Computed values

Pb2TiSnO6 (Pmm2), -1% biaxial strain in the (001) plane by DFT (PBE) => longest distance from Sn to its first shell of neighbours 2.409 Å, strain normal to the (001) plane 3.395 %
orthorhombic CuBiSe2 (Pmmn) by vdW-DF-cx => density of states within about 0.2 eV of the Fermi level 0.212 states/eV per atom